Calculated properties

Task: estimate the r²SCAN result for Sr₂Rh₂Cu₃ (C2/m).
Answer: 400–700 nm absorption cross section per volume of a sphere in water in the small-particle limit 18 μm²/μm³ and 700–1350 nm absorption cross section per volume of a sphere in water in the small-particle limit 4.2 μm²/μm³

Task: estimate the r²SCAN result for ordered SrPd₂As₀.₅P₁.₅ (P4̄m2).
Answer: Sr 4d projected DOS at the Fermi level (states/eV per Sr atom) 0.33, Pd 4d projected DOS at the Fermi level (states/eV per Pd atom) 0.38, As 4s projected DOS at the Fermi level (states/eV per As atom) 0.044, As 4p projected DOS at the Fermi level (states/eV per As atom) 0.47 and P 3p projected DOS at the Fermi level (states/eV per P atom) 0.54

Q: What does r²SCAN give for juangodoyite Na₂Cu(CO₃)₂?
A: The pressure derivative of the band gap is 0.9 meV/GPa, the calculated hydrostatic deformation potential of the gap (dE_g/dlnV) is -0.04 eV, the calculated volume deformation potential of the minimum direct band gap is -1.27 eV, the logarithmic volume derivative of the magnetic moment is 0.03 and the inverse volume compressibility is 48.8 GPa.

Q: What does r2SCAN+rVV10 give for Ba₂PdAuSb₂ (P6̄m2)?
A: The formation enthalpy is -1.05 eV per atom.

Task: estimate the r2SCAN+rVV10 result for RbAuBrCl₂ (C2/m).
Answer: electron effective mass along c 0.14 m0 and electron effective mass m_e* along the b direction 0.37 m0

Q: What does r²SCAN give for Mg₅VRh₆ (Cmmm)?
A: The modulus of elasticity in shear is 71.9 GPa, the Young's modulus E is 184 GPa, the ν is 0.28, the volumetric mass density is 7.56 g/cc, the inverse volume compressibility is 141 GPa and the universal elastic anisotropy index is 0.06.

Task: estimate the r2SCAN+rVV10 shifted to the HSE06 gap result for C12H12HoNaO12 (C2221) (remark: 4f levels left out).
Answer: direct absorption edge (α = 1 μm⁻¹) 4.46 eV, calculated absorption onset energy minus bandgap 0.70 eV, direct absorption edge (α = 10 μm⁻¹) 4.51 eV, optical absorption coefficient for vertical transitions at a wavelength of 589 nm 0.00 per μm and ideal solar cell efficiency for a 0.5 μm thick absorber with direct absorption only 0.0 %

Q: What does r²SCAN give for LaGdO₂Te (I4mm)?
A: The Néel temperature is 3.1 K, the magnetic transition temperature (MFA) is 7.9 K, the Weiss temperature is -7.8 K, the magnon bandwidth W is 0.61 meV and the largest spin-wave velocity is 0.24 km s⁻¹.

Task: estimate the HSE result for AgNiF₃ (R3̄c).
Answer: calculated band gap 3.99 eV

Q: What does r2SCAN+rVV10 give for NaTlCaBr₆ (P3̄1c)?
A: The electric field gradient V_zz at Ca is 0.36 ×10²¹ V/m², the EFG asymmetry (Ca) is 0.00, the modulus of the calcium nuclear quadrupole coupling e²Qq/h is 0.359 MHz, the highest-frequency Ca NQR line is 0.077 MHz, the electric field gradient V_zz at Br is 27.0 ×10²¹ V/m² and the EFG asymmetry (Br) is 0.55.

Q: What does r2SCAN+rVV10 give for C16H17NO4S2 (P-1)?
A: The electron density-of-states effective mass is 2.7 m0, the 300 K effective density of conduction-band states N_C is 1.1e+20 cm^-3, the energy difference between the first and second conduction bands is 0.11 eV, the m_h* is 10 m0, the m_dh* is 8.6 m0 and the effective density of states at the valence band edge at 300 K is 6.3e+20 cm^-3.

Task: estimate the r²SCAN result for Pd₄AgBi (C2/m).
Answer: ⟨q_Bader⟩(Pd) -0.18 e, ⟨q_Bader⟩(Ag) 0.10 e and ⟨q_Bader⟩(Bi) 0.64 e

Q: What does r2SCAN + SOC give for KRaGdWO₆ (F4̄3m)?
A: The Gd orbital moment for magnetization along the a axis is 0.011 μ_B.

Task: estimate the r²SCAN result for Nb₂GaB (P6₃/mmc).
Answer: color coordinate L* 74, redness (a*) 1, b* value -2 and C* 2

Task: estimate the r²SCAN result for CsTa₃O₆(SeO₃)₂ (P3̄m1).
Answer: energy spacing of the two uppermost valence bands 0.04 eV

Q: What does r²SCAN give for AuZnGe (F-43m)?
A: The 400–700 nm absorption cross section per volume of a sphere in water in the small-particle limit is 12 μm²/μm³ and the 700–1350 nm absorption cross section per volume of a sphere in water in the small-particle limit is 6.3 μm²/μm³.

Task: estimate the r²SCAN result for Sc7As2Te2 (Imm2).
Answer: absorptive part ε_2 of the interband dielectric function averaged from 800 to 2500 nm 29

Q: What does r²SCAN give for ScMn₃Ge₂ (P6₃/mmc)?
A: The logarithmic volume derivative of the magnetic moment is 0.66 and the inverse volume compressibility is 84.1 GPa.

Q: What does r²SCAN give for TiNb3C2As2 (P3m1)?
A: The interband ε_2 at 0.5 eV is 34, the interband ε_2 at 0.75 eV is 28, the interband ε_2 at 1 eV is 34, the interband ε_2 at 1.25 eV is 33, the interband ε_2 at 1.5 eV is 30 and the interband ε_2 at 2 eV is 21.

Q: What does r2SCAN+rVV10 give for C₁₆H₄AgCl₄N₈ (I4₁/a)?
A: The real permittivity ε′ at 633 nm is 2.2 and the imaginary dielectric function ε_2(633 nm) is 4.6.

Task: estimate the r²SCAN result for VMnAs (Pnma).
Answer: average atomic basin volume of vanadium from Bader analysis 11.5 Å³, average atomic basin volume of manganese from Bader analysis 12.1 Å³ and average atomic basin volume of arsenic from Bader analysis 20.3 Å³

Task: estimate the r²SCAN result for germanium(IV) oxide (GeO₂) (C2/c).
Answer: effective electron mass at 4° to the ab-plane normal 0.36 m0, electron effective mass m_e* along the b direction 0.38 m0 and electron effective mass at 4° from the a axis 0.39 m0

Task: estimate the r²SCAN result for HfZrTiNiPd₃As₄ (Pm).
Answer: nickel 3d occupation number per atom 8.9, mean energy of the filled nickel 3d states measured from the Fermi level -2.09 eV, palladium 4d occupation number per atom 9.2, mean energy of the filled palladium 4d states measured from the Fermi level -3.82 eV, arsenic 4s occupation number per atom 1.6 and mean energy of the filled arsenic 4s states measured from the Fermi level -12.10 eV

Q: What does r²SCAN give for LiSr4Ag3 (Pmm2)?
A: The ħω_p is 3.56 eV, the rms band velocity at the Fermi level is 5.02 ×10⁵ m/s, the ρλ is 21.2 ×10⁻¹⁶ Ω m², the lowest Drude plasma frequency is 2.87 eV, the Drude plasma energy (maximum over directions) is 4.15 eV and the resistivity × MFP along the best axis is 16.2 ×10⁻¹⁶ Ω m².